When Re_Pt in free-standing monolayer 1T-PtSe2 is calculated with dielectric-dependent range-separated hybrid r2SCAN (remark: such values missed their lab check), the transition level ε(0/+1) measured from the VBM is 0.34 eV, the transition level ε(0/+1) measured down from the CBM is 2.13 eV, the charge-state transition energy E(+1/0) on the absolute vacuum scale is -6.10 eV, the transition level ε(-1/0) measured from the VBM is 2.20 eV, the transition level ε(-1/0) measured down from the CBM is 0.27 eV and the charge-state transition energy E(0/-1) on the absolute vacuum scale is -4.24 eV.
When the reaction Zr* + 4 F* + 2 CO(g) → Zr vacancy + ZrF4(CO)2(g) at a top Zr atom (originally bonded to already come out onto the surface, 6.4 Å from its site, and has 6 F) on F-terminated m-ZrO2(-111) (18.0 F nm⁻²) (rebuilt surface structure, A_cell = 1.33 nm²) is calculated with ωB97M-V//r2SCAN+rVV10 (remark: not checked against measurements; the surface has many rebuilt forms, and lower ones may exist; the surface is metastable, as it has a lower form), the overall reaction energy per atom removed is 1.99 eV.
When 2-dimethylaminoethanol adsorbed on bare Cu(111) (associative (non-dissociative) adsorption at 1.14 nm⁻²) is calculated with r2SCAN+rVV10 (remark: this method missed its lab check), the E_slab+ads − E_slab − E_ads,free is -1.04 eV.
We ran PBE0-D3(BJ)//ωB97X-D3(BJ) on gaseous Ni(NH3) (name: amminenickel) (remark: not checked against measurements; an electronic state is unsure) and found that its VDE of the anionic complex of weakly interacting fragments is 1.23 eV.
We ran DFT (r2SCAN) on the Rh_i defect in β-Si3N4 (overall spin moment 1 μB when the defect charge is 0, 0 μB when it is -1) (remark: such values missed their lab check) and found that its photoluminescence linewidth at 0 K for recombination of a conduction-band electron with the defect in charge state 0 is 0.46 eV.
When the gas-phase reaction Al(CH3CH(CH3)O)(CH3)2 + Si(OCH3)(OSiH3)3 → Al(CH3CH(CH3)O)(CH3O)(CH3) + Si(CH3)(OSiH3)3 (second reactant: a molecular model of a methoxy group; surface modeled: silica) is calculated with transition-state theory with Eckart tunneling on ωB97M-V//ωB97X-D3(BJ) (remark: not checked against measurements), the log₁₀ reaction probability per collision (100 °C, high-pressure limit) is -12.8, the log₁₀ reaction probability per collision (200 °C, high-pressure limit) is -12.2, the log₁₀ reaction probability per collision (300 °C, high-pressure limit) is -11.7 and the log₁₀ reaction probability per collision (400 °C, high-pressure limit) is -11.3.
We ran DFT (r2SCAN) on trigonal SiO2 (P3_121) (alpha-quartz, compressed in the [10-10] direction with the remaining stresses relaxed to zero) and found that its (V − V_0)/V_0 at 0.8% strain in compression is -0.6 %, its (V − V_0)/V_0 at 2% strain in compression is -1.5 %, its (V − V_0)/V_0 at 4% strain in compression is -3.1 %, its (V − V_0)/V_0 at 6% strain in compression is -4.7 %, its (V − V_0)/V_0 at 8% strain in compression is -6.2 % and its (V − V_0)/V_0 at 10% strain in compression is -7.7 %.
When Mn at the Cu/TiN coincidence phase boundary with (111) planes facing each other and N-terminated TiN (site of lowest segregation energy, one solute atom per 0.66 nm², near-coincidence match of 4:3 surface cells, in-plane rotation 30°, misfit accommodated by straining TiN -2.4% and -2.4%) is calculated with DFT (r2SCAN) (remark: an idealized interface, with no sites tried inside the TiN), the shortest Mn-N distance from the solute is 2.03 Å, the shortest Mn-Cu distance from the solute is 2.53 Å, the q_Bader of the Mn solute is 1.03 e, the Hirshfeld magnetic moment on the Mn solute atom is 3.78 μ_B and the atomic volume of the Mn solute (Voronoi) is 11.0 Å^3.
When one NO molecule in P2O5-SiO2 glass with an atomic ratio Si:P of 8:1 (model composition Si32P4O74) (at one supercell's bottleneck, ringed by 9 Si, 1 P and 10 O atoms and centred 1.48 Å from the nearest atom of the empty host, with a closest N–O contact of 2.53 Å) is calculated with PBE0-D3(BJ) on r2SCAN+rVV10 geometries (remark: not checked against measurements; the glass is a bond-switching model; the search can miss sites where the gas takes an electron or reacts), the percolation barrier for permeation through the glass, measured from the free gas is 0.87 eV and the activation energy for diffusion, from the most stable site to the top of the easiest path through the glass is 1.20 eV.
When one Sb atom on free-standing monolayer 1T-HfSe2 with one Se vacancy in the upper face is calculated with HSE06+rVV10 on r2SCAN+rVV10 geometries (remark: the same calculation in r2SCAN+rVV10 missed its lab check; may not be converged), the −ΔE_ads at the most stable site, relative to the free atom is 3.67 eV, the transition-state energy relative to the isolated atom, for passage through the sheet is 0.37 eV, the most favourable site energy, adatom on the perfect sheet taken as zero is -3.14 eV and the saddle-point energy for permeation through the sheet, relative to an adatom on the pristine sheet is 0.90 eV.
When a Zn atom (bonded to 4 O; 3.29 Å from the defect) at an O vacancy (charge 0; the missing O was bonded to 3 Ga; nearest metals Ga at 1.4 Å, Ga at 1.6 Å, Ga at 3.3 Å, Zn at 3.3 Å and Zn at 3.3 Å) in amorphous In-Ga-Zn oxide (In:Ga:Zn = 1:3:2) is calculated with LAK on r2SCAN geometries (remark: such values missed their lab check; a learned potential made the glass; the sign means little, as η is near 1), the C_Q(⁶⁷Zn) is 24.4 MHz.
We ran LAK on r2SCAN geometries on an H atom (neighbours Ga at 1.53 Å (which has 4 O); nearest O at 2.50 and 2.63 Å) at an O vacancy holding one H (charge -1; as H on metal; the missing O was bonded to 1 In and 2 Ga; nearest metals Ga at 1.7 Å, In at 1.8 Å, Ga at 2.3 Å, Ga at 3.2 Å and Ga at 3.3 Å) in amorphous In-Ga-Zn-O (In:Ga:Zn = 1:4:1) (remark: such values missed their lab check, which had only other elements; a learned potential made the glass; metals trap two of the electrons, and in HSE06 such forms are almost never as stable as charge +1) and found that its quadrupolar coupling C_Q(²H) is 0.090 MHz and its asymmetry parameter of the nuclear quadrupole interaction is 0.03.
When 2H-WSe2 (P63/mmc) substitutionally doped with niobium to 3.2×10²⁰ cm⁻³ (2% of the tungsten sites) (layered bulk, neutral dopants in a periodic supercell, undoped r2SCAN+rVV10 lattice parameters, without SOC) is calculated with r2SCAN on r2SCAN+rVV10 geometries (remark: not checked against measurements; the sampled k-points may miss some valleys), the Fermi energy measured down from the top of the valence band in the dopant-free host with as many holes and a uniform neutralizing background is 0.199 eV.
When an interstitial O2 molecule in amorphous InGaZnO4 of low density (5.53 g/cm³) (Fermi level at the conduction band minimum, against O2 gas) is calculated with HISS (remark: a learned potential made the glass; not checked against measurements, and a related check on crystals missed; without dispersion), the standard deviation among sites neighboring voids of the formation energy of the defect with charge 0 is 0.32 eV, the standard deviation among sites neighboring voids of the formation energy of the defect with charge -1 is 0.37 eV and the standard deviation among sites neighboring voids of the formation energy of the defect with charge -2 is 0.45 eV.
We ran rev-vdW-DF2 on MoSe2 (3 layers, stacking AbA/CaC/AbA) (sites labeled bottom to top, uppercase for anions, external vertical electric field D/ε0, upward taken as positive, frozen geometry) (remark: not checked against measurements) and found that its frozen-ion polarizability normal to the layers per area divided by the vacuum permittivity ε_0 (slope of potential jump vs. field) is 17.10 Å.
We ran ωB97M-V//r2SCAN+rVV10 on the reaction Sn(CH3)3* + F* → Sn vacancy + SnF(CH3)3(g) at a top Sn atom (originally bonded to 6 F) on (001)-oriented SnF4 surface (A = 1.65 nm² per surface cell) (remark: not checked against measurements; a state may be metastable) and found that its energy required for desorption of the etch product is 2.47 eV.